Calculated properties

Within HSE06 on r2SCAN+rVV10 geometries, polar orthorhombic (Pca21) ZrO2 with La on 6.25% of the cation sites and compensating vacancies on 1.56% of the O sites ((001) film at +3% biaxial strain, one quasi-random Zr30La2O63 cell, lowest unconstrained path found for polarization reversal in 32 formula units) is found to have a theoretical band gap (at the transition state) of 4.92 eV.
a polar tetragonal (P4mm) PbTiO$_3$(001) slab between the (001) faces of two short-circuited silver electrodes (16 cation planes thick, ending in TiO2 below and PbO above, fcc Ag strained to fit the film, abrupt single-domain model, polarized toward the top interface, reached by spontaneous reversal from the opposite polarity, planes counted from the interface that the polarization points away from) was studied in r2SCAN+rVV10 (remark: not checked against measurements; the electrode is strained by up to 5.0%), where its out-of-plane polar shift between the cation and anion sublattices at cation layer 13 equals 0.27 Å, its out-of-plane polar shift between the cation and anion sublattices at cation layer 14 equals 0.36 Å, its out-of-plane polar shift between the cation and anion sublattices at cation layer 15 equals 0.27 Å and its out-of-plane polar shift between the cation and anion sublattices at cation layer 16 equals 0.36 Å.
Within HSE06, the oxygen vacancy near the interface between Al$_2$O$_3$ and Ga-terminated GaAs(001) (5.9 Å into the amorphous Al2O3 from interface 2, the lower cation-terminated (001) face of GaAs against Al2O3, at a site bonded to 3 Al) (remark: one site in one model; one charge is only metastable; the glass itself may hold the carrier; includes a wider rearrangement of the stack; a lower structure may be missing; this method missed its lab check; includes rebonding) is found to have a mass-weighted structural difference between the equilibrium geometries in charge states +2 and 0 of 17.2 amu^½ Å.
Within r2SCAN with semicore states, an In atom (bonded to 6 O at 2.06 to 2.33 Å) (the higher in coupling of 2 such) in amorphous In-Zn mixed oxide with a molar In-to-Zn ratio of 2:1 (defect-free, quenched sample 6) (remark: such values missed their lab check, which had only other elements; a learned potential made the glass; the sign means little, as η is near 1) is found to have a ¹¹⁵In NMR quadrupolar coupling parameter C_Q of 182 MHz.
Within BEEF-vdW on rev-vdW-DF2 geometries, an ordered monolayer of the carboxylic acid C13H10O2 (R-COOH → RCOO* + ½ H2, R = biphenyl-4-yl) on clean Ta(110) single-crystal surface (4.35 molecules per nm², 2 per cell) (remark: not checked against measurements; a carboxylate has bent over, and binds through its carbon too) is found to have an average reaction energy per adsorbate (uncoated surface and gas as reference, negative = favourable) of -3.23 eV.
One impact of a neutral 35 eV Ar atom on Ru(0001) without adsorbates (incident along the normal, aimed at a point 0.1 Å from the highest Ru atom, on a line that passes 0.10 Å from Ru at the top and 1.48 Å from Ru 2.0 Å below the top, slab at 0 K) was studied in RPBE on r2SCAN geometries (remark: not checked against measurements; not converged with the k-mesh; one trajectory, not a mean), where its E$_{final}$ − E$_{initial}$ (relaxed slab + outgoing species at rest vs. untouched slab + free projectile) equals 2.55 eV.
Within r2SCAN+rVV10, ZrCl$_4$/α-Al$_2$O$_3$(1-102), hydroxylated (terminal OH: 4.1 nm⁻², bridging OH: 4.1 nm⁻²) (coverage 0.82 per nm², intact) (remark: a bond of the surface opens) is found to have a sum of the net atomic Bader charges over the adsorbate of -0.29 e and a shift in the local vacuum level above the surface upon adsorption of 1.15 eV.
Within HSE06, Si on La's site next to a vacancy of La in hexagonal La2O3 (P-3m1) (charge -1, spin 1/2, about C1 symmetry, nucleus: Si with 4 O at 1.63 to 1.68 Å and 1 La at 3.25 Å, part of the defect, 3.85 Å from the atom with the most spin) (remark: this charge is never the stable one) is found to have a spin-up minus spin-down electron count in the atom's Voronoi cell of 0.000 electrons.
Within rev-vdW-DF2, the band of the Ge-H stretch of GeH bonded to three Si (one mode per cell) at the reacting site before the step Cl* + H* → HCl(g) (at two neighbouring top atoms (Ge-Cl and Ge-H)) on Si(111) slab with H atoms on the remaining surface sites (1.2 nm² cell) (remark: not checked against measurements) is found to have an integrated IR absorption intensity per cell, polarised along the surface normal of 15 km/mol.
Within RPBE//rev-vdW-DF2, the reaction Cu(P(CH3)3)Cp(g) + Al(CH3)3(g) → Cu(s) + Al(CH3)2Cp(g) + P(CH3)3(g) + 1/2 C2H4(g) + 1/2 H2(g) (remark: this method missed its lab check, putting depositions too far uphill) is found to have an electronic reaction energy ΔE$_r$ of 0.05 eV, a reaction free energy at 200 °C with each gas at 1 bar of -0.53 eV, a reaction free energy at 300 °C with each gas at 1 bar of -0.63 eV and a reaction free energy at 400 °C with each gas at 1 bar of -0.73 eV.
Within HSE06 on r2SCAN geometries, a Ga atom (bonded to 5 O; to 4 O without the defect; 3.58 Å from the defect) at an O vacancy (charge +2; the missing O was bonded to 2 Ga and 1 Zn; nearest metals Ga at 1.9 Å, Ga at 2.2 Å, Zn at 2.5 Å, Ga at 3.4 Å and Ga at 3.5 Å) in amorphous Ga-Zn mixed oxide with a molar Ga-to-Zn ratio of 2:1 (remark: such values missed their lab check; a learned potential made the glass) is found to have a ⁷¹Ga quadrupole coupling C_Q (eQV_zz/h) of -16.8 MHz.
Within r2SCAN (VASP), the lithium interstitial (Li_i) at a (0001) double Shockley SF (DSSF) with (6,2) stacking in SiC (P6$_3$mc) (4H polytype, Zhdanov numbers counted towards the Si face, charge +1) is found to have a q$_{Bader}$(Li) at the lowest-energy site near the fault centre of 0.8 e and a shortest Li-C bond length on the energetically lowest site close to the fault's centre of 1.890 Å.